formula	case	functional	remark	vertical level above valence band of β-Ga2O3 (charge -1 to 0) [eV]	reorganisation energy released in charge state 0 after vertical charge transition from -1 [eV]	mass-weighted structural difference between the equilibrium geometries in charge states 0 and -1 [amu^½ Å]
H interstitial near the interface of a-SiO<sub>2</sub> and the (-201) face of β-phase Ga<sub>2</sub>O<sub>3</sub>	5.2 Å into the β-Ga2O3 from interface 1, bonded to 1 O at charge +1, bonded to 1 Ga at charge -1	HSE06	one site in one model; a metastable level; the H stays a proton, with its electrons on the stack's own atoms; this method missed its lab check; includes rebonding	0.92	2.21	3.7
interstitial H near the interface of amorphous Al2O3 on β-Ga2O3(-201)	4.7 Å into the amorphous Al2O3 from interface 1, bonded to 1 O at charge +1, bonded to 2 Al at charge -1	HSE06	one site in one model; a metastable level; this method missed its lab check; includes rebonding	1.06	2.34	5.3